Relaxed structures from a DFT study of Re on Si's site at the perfect screw dislocation in Si (Fd-3m)

They can include metastable forms and reference structures, such as a clean host or a free molecule. Learned potentials proposed many of the starting structures, and made any amorphous part.

The defect in the dipole's cell (ReSi575, charge -1), relaxed in r2SCAN with forces of up to 0.23 eV/Å left:
576
Lattice="20.3435 -18.8596 1.9249 19.8426 18.8596 -1.9245 0 0 15.3992" pbc="T T T"
Si 28.89 9.81 -0.963
Si 13.275 8.985 -0.716
Si 26.659 9.057 -0.746
Si 13.277 6.623 -0.637
Si 15.498 9.78 -0.562
Si 24.408 13.012 -0.58
Si 17.765 5.877 -0.459
Si 24.445 5.911 -0.53
Si 19.971 9.041 -0.495
Si 22.194 9.845 -0.536
Si 15.49 12.138 -0.54
Si 22.184 12.205 -0.488
Si 17.711 12.939 -0.456
Si 19.984 6.684 -0.446
Si 22.248 2.76 -0.281
Si 17.799 3.522 -0.312
Si 17.689 15.295 -0.331
Si 19.902 16.105 -0.301
Si 19.824 18.457 -0.063
Si 15.749 0.363 -0.02
Si 22.296 0.408 -0.02
Si 39.02 0.383 -0.013
Si 13.581 -0.453 0.054
Si 26.656 -0.379 0.112
Si 5.586 0.439 0.078
Si 24.654 -3.515 0.418
Si 13.51 -2.812 0.363
Si 28.757 0.537 0.43
Si 5.481 2.783 0.356
Si 34.507 3.471 0.382
Si 32.292 2.645 0.505
Si 11.323 -3.702 0.644
Si 26.875 -2.709 0.56
Si 7.715 3.504 0.608
Si 11.307 -6.022 0.717
Si 7.709 5.878 0.704
Si 30.008 6.672 0.841
Si 29.147 -9.045 0.923
Si 29.152 -6.686 0.85
Si 30.019 9.03 0.917
Si 9.054 -6.689 1.039
Si 9.927 9.006 0.971
Si 9.926 6.644 1.051
Si 31.363 -5.889 1.154
Si 31.367 -3.516 1.214
Si 27.742 3.689 1.242
Si 27.756 6.007 1.168
Si 12.161 9.761 1.176
Si 25.546 9.849 1.225
Si 14.411 5.847 1.337
Si 25.543 12.214 1.291
Si 6.76 -2.664 1.376
Si 12.211 2.676 1.353
Si 16.634 6.647 1.441
Si 23.329 6.702 1.406
Si 16.621 9.006 1.383
Si 23.319 9.061 1.37
Si 18.843 9.809 1.429
Si 14.376 12.914 1.379
Si 4.538 -3.485 1.495
Si 33.588 -2.791 1.515
Si 14.432 3.488 1.494
Si 21.108 5.903 1.487
Si 18.829 12.166 1.466
Si 21.049 12.969 1.46
Si 10.294 -0.548 1.609
Si 18.924 2.736 1.65
Si 25.567 2.787 1.554
Si 21.135 3.546 1.629
Si 21.018 15.324 1.599
Si 33.467 -0.442 1.785
Si 2.176 0.414 1.897
Si 12.418 0.353 1.891
Si 18.998 0.386 1.93
Si 25.496 0.433 1.932
Si 35.69 0.36 1.894
Si 16.792 -0.43 1.97
Si 23.336 -0.384 1.971
Si 6.668 -0.341 2.027
Si 19.141 -16.125 2.169
Si 21.355 -15.31 2.195
Si 21.286 -3.542 2.225
Si 16.84 -2.784 2.195
Si 21.339 -12.955 2.329
Si 19.089 -6.702 2.343
Si 14.626 -3.589 2.294
Si 23.497 -2.729 2.277
Si 35.65 2.704 2.25
Si 4.352 3.57 2.282
Si 16.873 -12.222 2.368
Si 23.559 -12.153 2.407
Si 16.872 -9.864 2.422
Si 23.563 -9.795 2.442
Si 19.093 -9.059 2.382
Si 14.634 -5.944 2.421
Si 21.307 -5.897 2.357
Si 14.65 -13.027 2.457
Si 25.792 -6.634 2.522
Si 10.159 -2.773 2.513
Si 31.153 3.494 2.545
Si 12.412 -9.091 2.619
Si 25.783 -8.989 2.581
Si 12.418 -6.742 2.629
Si 28.044 -3.497 2.59
Si 28.028 -5.867 2.706
Si 8.812 2.863 2.657
Si 31.149 5.856 2.69
Si 8.707 0.557 2.932
Si 28.781 0.591 2.887
Si 28.892 9.836 2.896
Si 7.934 -5.866 3.03
Si 11.06 5.841 3.043
Si 32.506 -6.748 3.078
Si 28.905 2.901 3.089
Si 26.652 6.742 3.143
Si 13.279 8.985 3.148
Si 26.657 9.092 3.136
Si 7.947 -3.497 3.151
Si 30.266 -2.773 3.156
Si 11.063 3.476 3.185
Si 13.286 6.626 3.224
Si 24.439 5.935 3.336
Si 15.501 9.782 3.293
Si 22.192 9.836 3.311
Si 15.489 12.14 3.321
Si 24.405 13 3.257
Si 34.712 -3.59 3.428
Si 17.762 5.869 3.392
Si 19.983 6.675 3.404
Si 19.969 9.033 3.354
Si 22.182 12.195 3.358
Si 17.709 12.942 3.401
Si 36.921 -2.785 3.54
Si 3.385 -2.717 3.478
Si 15.576 2.702 3.483
Si 17.794 3.512 3.54
Si 24.457 3.579 3.472
Si 17.682 15.299 3.534
Si 22.25 2.768 3.581
Si 19.893 16.107 3.56
Si 3.22 -0.378 3.818
Si 36.866 -0.431 3.769
Si 26.772 -0.327 3.805
Si 32.52 0.365 3.835
Si 39.07 0.382 3.827
Si 19.8 18.456 3.835
Si 13.401 -0.457 3.943
Si 20.113 -0.399 3.89
Si 5.392 0.433 3.898
Si 15.631 0.36 3.851
Si 22.299 0.421 3.881
Si 22.484 -16.096 4.094
Si 18.023 -15.346 4.13
Si 17.96 -3.567 4.136
Si 20.171 -2.753 4.121
Si 30.414 -0.563 4.078
Si 13.501 -2.801 4.215
Si 5.463 2.79 4.208
Si 34.523 3.491 4.239
Si 18.002 -12.989 4.271
Si 24.682 -12.936 4.334
Si 20.222 -12.182 4.265
Si 20.219 -9.824 4.309
Si 15.758 -6.724 4.334
Si 22.44 -6.66 4.306
Si 17.976 -5.922 4.262
Si 24.646 -3.489 4.26
Si 13.537 -12.237 4.429
Si 15.757 -9.081 4.363
Si 22.441 -9.02 4.352
Si 24.662 -5.853 4.402
Si 26.865 -2.669 4.376
Si 32.305 2.689 4.371
Si 26.906 -12.157 4.506
Si 13.539 -9.885 4.498
Si 26.908 -9.802 4.521
Si 11.266 -3.522 4.461
Si 7.652 3.678 4.495
Si 11.27 -5.897 4.554
Si 7.665 5.996 4.569
Si 29.145 -6.692 4.69
Si 30.022 6.668 4.68
Si 29.138 -9.051 4.763
Si 9.926 9.013 4.816
Si 30.022 9.028 4.76
Si 9.052 -6.662 4.899
Si 9.919 6.657 4.893
Si 31.399 -6.027 4.987
Si 31.414 -3.706 5.025
Si 27.794 5.935 5.02
Si 12.16 9.757 5.046
Si 27.797 3.579 5.092
Si 25.528 9.884 5.084
Si 6.769 -2.696 5.196
Si 12.219 2.647 5.231
Si 14.41 5.834 5.195
Si 16.624 9.001 5.234
Si 23.313 9.068 5.226
Si 25.527 12.235 5.15
Si 14.37 12.917 5.242
Si 4.546 -3.502 5.332
Si 21.104 5.905 5.343
Si 16.634 6.642 5.292
Si 23.321 6.71 5.268
Si 18.847 9.806 5.279
Si 18.836 12.164 5.316
Si 21.058 12.972 5.308
Si 33.595 -2.814 5.355
Si 25.59 2.796 5.4
Si 14.439 3.471 5.353
Si 21.031 15.329 5.446
Si 8.687 0.529 5.455
Si 18.927 2.737 5.504
Si 21.138 3.549 5.489
Si 33.665 -0.456 5.677
Si 6.564 -0.373 5.731
Si 25.704 0.453 5.748
Si 16.816 -0.427 5.787
Si 23.485 -0.363 5.812
Si 2.171 0.41 5.808
Si 19.018 0.388 5.782
Si 35.825 0.357 5.758
Si 12.31 0.324 5.884
Si 19.157 -16.127 6.018
Si 21.368 -15.318 6.043
Si 16.844 -2.779 6.042
Si 14.63 -3.588 6.143
Si 21.301 -3.526 6.078
Si 23.517 -2.712 6.132
Si 35.671 2.699 6.096
Si 4.346 3.566 6.14
Si 21.347 -12.961 6.178
Si 16.883 -12.209 6.221
Si 19.1 -9.048 6.235
Si 19.098 -6.691 6.197
Si 21.317 -5.884 6.208
Si 14.662 -13.011 6.316
Si 23.567 -12.159 6.257
Si 16.88 -9.852 6.274
Si 23.562 -9.803 6.291
Si 14.64 -5.942 6.264
Si 12.411 -9.08 6.442
Si 25.789 -9.023 6.423
Si 12.415 -6.724 6.432
Si 25.785 -6.661 6.362
Si 28.005 -3.511 6.404
Si 8.82 2.752 6.363
Si 31.149 3.504 6.407
Si 28.008 -5.878 6.545
Si 10.167 -2.88 6.506
Si 30.413 -0.605 6.531
Si 31.147 5.869 6.541
Si 28.893 9.824 6.741
Si 10.271 -0.575 6.783
Si 7.917 -5.858 6.891
Si 30.257 -2.903 6.857
Si 11.041 5.843 6.886
Si 32.503 -6.756 6.965
Si 7.917 -3.494 7.031
Si 28.928 2.827 6.988
Si 11.03 3.475 7.007
Si 26.653 6.751 6.956
Si 13.277 8.973 7.005
Si 26.655 9.094 6.965
Si 13.277 6.615 7.074
Si 15.499 9.776 7.142
Si 24.409 13.012 7.124
Si 17.766 5.878 7.244
Si 24.45 5.928 7.183
Si 19.972 9.041 7.207
Si 22.194 9.847 7.166
Si 15.493 12.134 7.17
Si 22.185 12.205 7.213
Si 17.713 12.936 7.248
Si 34.688 -3.585 7.296
Si 3.407 -2.721 7.321
Si 15.59 2.707 7.342
Si 24.484 3.571 7.333
Si 19.985 6.684 7.258
Si 36.899 -2.784 7.404
Si 22.274 2.766 7.432
Si 17.801 3.523 7.393
Si 17.686 15.292 7.378
Si 19.899 16.104 7.403
Si 32.392 0.295 7.553
Si 3.357 -0.378 7.678
Si 20.169 -0.391 7.745
Si 36.808 -0.438 7.705
Si 15.747 0.366 7.688
Si 22.407 0.421 7.739
Si 39.012 0.376 7.72
Si 28.869 0.592 7.747
Si 19.825 18.456 7.656
Si 13.58 -0.45 7.757
Si 26.735 -0.343 7.792
Si 5.585 0.439 7.78
Si 22.474 -16.096 7.961
Si 18.035 -15.341 7.978
Si 17.97 -3.554 7.988
Si 20.189 -2.745 7.977
Si 18.01 -12.986 8.12
Si 20.227 -12.18 8.111
Si 17.98 -5.912 8.114
Si 24.657 -3.498 8.108
Si 13.512 -2.809 8.065
Si 5.48 2.783 8.057
Si 34.52 3.465 8.077
Si 24.68 -12.938 8.195
Si 20.223 -9.823 8.157
Si 15.759 -9.073 8.215
Si 22.443 -9.02 8.201
Si 15.758 -6.716 8.187
Si 22.442 -6.66 8.155
Si 24.663 -5.862 8.246
Si 26.878 -2.697 8.245
Si 32.307 2.634 8.184
Si 13.533 -12.217 8.279
Si 13.531 -9.855 8.345
Si 11.325 -3.697 8.346
Si 7.714 3.505 8.309
Si 26.897 -12.14 8.405
Si 26.9 -9.792 8.398
Si 11.311 -6.015 8.418
Si 7.707 5.88 8.404
Si 29.132 -6.695 8.532
Si 30.028 6.684 8.534
Si 29.137 -9.052 8.611
Si 30.028 9.04 8.616
Si 9.057 -6.678 8.741
Si 9.923 6.65 8.749
Si 9.921 9.014 8.668
Si 31.357 -5.951 8.832
Si 31.352 -3.601 8.863
Si 27.784 3.711 8.9
Si 27.779 6.024 8.853
Si 12.151 9.776 8.886
Si 25.546 9.854 8.941
Si 14.41 5.848 9.046
Si 25.543 12.218 9
Si 6.761 -2.664 9.077
Si 12.208 2.678 9.053
Si 16.633 6.648 9.142
Si 23.329 6.709 9.114
Si 16.622 9.005 9.086
Si 23.319 9.066 9.075
Si 18.844 9.808 9.13
Si 14.367 12.923 9.078
Si 4.54 -3.485 9.197
Si 33.544 -2.788 9.212
Si 14.43 3.489 9.197
Si 21.11 5.904 9.19
Si 18.831 12.164 9.168
Si 21.051 12.969 9.161
Si 10.29 -0.547 9.306
Si 25.628 2.796 9.262
Si 21.144 3.547 9.333
Si 21.02 15.323 9.299
Si 18.931 2.737 9.352
Si 33.296 -0.46 9.608
Si 35.575 0.331 9.635
Si 2.177 0.413 9.605
Si 12.411 0.355 9.59
Si 19.015 0.387 9.63
Si 16.803 -0.429 9.668
Si 6.671 -0.339 9.726
Si 23.567 -0.342 9.734
Si 25.821 0.469 9.77
Si 19.134 -16.131 9.882
Si 21.348 -15.316 9.902
Si 21.329 -3.517 9.933
Si 16.845 -2.781 9.896
Si 21.334 -12.961 10.033
Si 19.106 -6.69 10.045
Si 14.63 -3.585 9.995
Si 23.556 -2.701 9.997
Si 35.614 2.68 9.968
Si 4.353 3.572 9.984
Si 16.879 -12.22 10.069
Si 23.552 -12.161 10.109
Si 16.879 -9.859 10.123
Si 23.554 -9.805 10.142
Si 19.102 -9.05 10.083
Si 14.639 -5.939 10.122
Si 21.33 -5.878 10.061
Si 29.268 0.609 10.132
Si 14.656 -13.028 10.154
Si 25.769 -6.655 10.215
Si 10.157 -2.771 10.213
Si 31.187 3.485 10.239
Si 12.42 -9.083 10.32
Si 25.77 -9.004 10.279
Si 12.423 -6.736 10.329
Si 27.999 -3.556 10.262
Si 27.995 -5.907 10.392
Si 8.812 2.866 10.356
Si 31.159 5.849 10.381
Si 8.708 0.56 10.632
Si 28.894 9.829 10.597
Si 7.935 -5.864 10.734
Si 30.184 -2.731 10.661
Si 28.938 2.848 10.708
Si 11.058 5.849 10.742
Si 32.491 -6.727 10.79
Si 26.672 6.706 10.849
Si 26.666 9.067 10.84
Si 7.947 -3.495 10.853
Si 11.062 3.482 10.884
Si 13.282 6.639 10.928
Si 13.272 9.003 10.854
Si 24.447 5.927 11.034
Si 15.499 9.788 10.992
Si 22.191 9.839 11.013
Si 15.486 12.145 11.016
Si 24.405 13.001 10.962
Si 34.686 -3.581 11.125
Si 17.76 5.87 11.09
Si 19.98 6.678 11.102
Si 19.969 9.035 11.054
Si 22.183 12.196 11.06
Si 17.707 12.945 11.098
Si 36.901 -2.782 11.238
Si 3.388 -2.718 11.179
Si 15.573 2.699 11.18
Si 17.79 3.514 11.235
Si 24.477 3.571 11.17
Si 17.678 15.301 11.225
Si 22.266 2.765 11.28
Si 19.892 16.108 11.255
Si 3.231 -0.377 11.518
Si 36.818 -0.429 11.479
Si 15.621 0.357 11.54
Si 39.038 0.379 11.531
Si 19.809 18.458 11.519
Si 13.393 -0.458 11.637
Si 20.146 -0.401 11.574
Si 31.984 0.215 11.627
Si 5.4 0.435 11.598
Si 22.347 0.415 11.565
Si 22.484 -16.096 11.799
Si 17.996 -15.361 11.838
Si 17.968 -3.567 11.834
Si 20.183 -2.753 11.819
Si 27.222 -0.321 11.806
Si 13.497 -2.803 11.913
Re 29.718 -0.78 11.892
Si 5.469 2.794 11.908
Si 34.445 3.434 11.945
Si 17.99 -13.001 11.976
Si 24.683 -12.934 12.035
Si 20.213 -12.186 11.967
Si 20.219 -9.825 12.011
Si 15.762 -6.725 12.034
Si 22.455 -6.65 12.011
Si 17.981 -5.922 11.962
Si 24.703 -3.465 11.979
Si 13.541 -12.241 12.126
Si 15.759 -9.083 12.063
Si 22.444 -9.016 12.054
Si 24.684 -5.839 12.11
Si 26.973 -2.7 12.145
Si 32.21 2.587 12.106
Si 26.908 -12.15 12.207
Si 13.541 -9.887 12.198
Si 26.911 -9.794 12.221
Si 11.263 -3.524 12.16
Si 7.656 3.684 12.195
Si 11.268 -5.899 12.254
Si 7.669 6.003 12.269
Si 29.137 -6.674 12.385
Si 30.017 6.634 12.377
Si 29.142 -9.035 12.462
Si 9.928 9.03 12.516
Si 30.016 9.002 12.457
Si 9.052 -6.667 12.6
Si 9.922 6.67 12.593
Si 31.364 -5.905 12.657
Si 31.375 -3.536 12.684
Si 27.81 5.827 12.71
Si 12.147 9.814 12.736
Si 27.83 3.431 12.805
Si 25.533 9.87 12.782
Si 25.53 12.225 12.85
Si 6.77 -2.695 12.897
Si 12.218 2.648 12.929
Si 14.41 5.834 12.89
Si 16.623 9.003 12.931
Si 23.314 9.065 12.924
Si 14.365 12.933 12.93
Si 4.547 -3.501 13.034
Si 14.438 3.471 13.05
Si 21.102 5.906 13.037
Si 16.632 6.643 12.99
Si 23.321 6.707 12.961
Si 18.846 9.808 12.977
Si 18.835 12.166 13.012
Si 21.057 12.973 13.007
Si 33.578 -2.78 13.051
Si 25.589 2.735 13.089
Si 21.03 15.33 13.141
Si 8.691 0.53 13.155
Si 18.919 2.736 13.194
Si 21.131 3.55 13.176
Si 33.509 -0.422 13.342
Si 6.568 -0.372 13.431
Si 18.996 0.384 13.444
Si 35.712 0.361 13.434
Si 16.801 -0.434 13.466
Si 23.469 -0.389 13.514
Si 2.178 0.413 13.499
Si 25.701 0.385 13.457
Si 12.309 0.324 13.581
Si 19.145 -16.13 13.72
Si 21.36 -15.32 13.743
Si 16.836 -2.785 13.733
Si 14.623 -3.595 13.838
Si 21.3 -3.539 13.778
Si 23.519 -2.732 13.836
Si 35.644 2.699 13.794
Si 4.35 3.57 13.838
Si 21.344 -12.964 13.878
Si 16.854 -12.236 13.923
Si 19.089 -9.062 13.935
Si 19.092 -6.703 13.897
Si 21.312 -5.895 13.91
Si 14.627 -13.055 14.017
Si 23.564 -12.16 13.957
Si 16.866 -9.873 13.975
Si 23.563 -9.804 13.992
Si 14.634 -5.95 13.961
Si 12.404 -9.095 14.141
Si 25.79 -9.022 14.125
Si 12.409 -6.736 14.13
Si 25.792 -6.661 14.071
Si 8.823 2.753 14.062
Si 31.089 3.467 14.134
Si 28.048 -3.542 14.152
Si 10.166 -2.881 14.206
Si 28.021 -5.896 14.269
Si 31.12 5.837 14.253
Si 30.224 -0.46 14.368
Si 10.273 -0.576 14.484
Si 32.477 -6.675 14.644
Si 7.917 -5.861 14.591
Si 30.258 -2.789 14.594
Si 11.043 5.846 14.583
Si 26.662 6.701 14.638
Si 7.916 -3.496 14.731
Si 11.033 3.477 14.706
Si 28.894 2.723 14.795
Si 34.69 -3.572 14.975
Si 3.406 -2.718 15.019
Si 15.589 2.704 15.037
Si 24.465 3.551 15.006
Si 36.902 -2.776 15.093
Si 36.817 -0.426 15.34
Si 32.317 0.315 15.279
Si 3.358 -0.376 15.373
Si 20.091 -0.404 15.412
Si 22.478 -16.093 15.656
Si 18.015 -15.347 15.675
Si 17.951 -3.566 15.681
Si 20.165 -2.756 15.664
Si 17.999 -12.993 15.818
Si 20.219 -12.186 15.809
Si 17.966 -5.924 15.81
Si 24.685 -12.934 15.893
Si 20.218 -9.83 15.856
Si 15.746 -9.088 15.913
Si 22.439 -9.026 15.901
Si 15.747 -6.729 15.884
Si 22.437 -6.67 15.857
Si 13.509 -12.242 15.982
Si 13.518 -9.875 16.045
Si 24.66 -5.872 15.953
Si 26.902 -12.134 16.105
Si 26.909 -9.784 16.1
